crystal  symmetry  case  theory  remark  result
CaCuP2(001) slab  Cmcm, #63  12.8 Å film  PBEsol  doubtful: the cells may differ in a second way, such as a distortion that only some of them made, so their differences needn't come from the stated change  vacuum work function 3.96 eV
CsKSiH6  F-43m, #216  -  PET-OMat-S (machine-learned potential)  -  isotropic shear modulus μ (Hill approximation) 7.55 GPa; Young's modulus (Voigt–Reuss–Hill average) 19.37 GPa; second-order elastic constant C11 26.10 GPa; second-order elastic constant C12 9.17 GPa; second-order elastic constant C44 7.00 GPa; ν_H 0.282
Ba6Ni5O15  R32, #155  silver on the nickel site (site 2 of 3), 1 in 5  SOGGA11  -  net spin magnetic moment per cell 3 μB; maximum spin magnetic moment on a single atom 0.764 μB
Sr2ScBiO6  P21/c, #14  -  PBEsol  -  theoretical E_g^dir 2.230 eV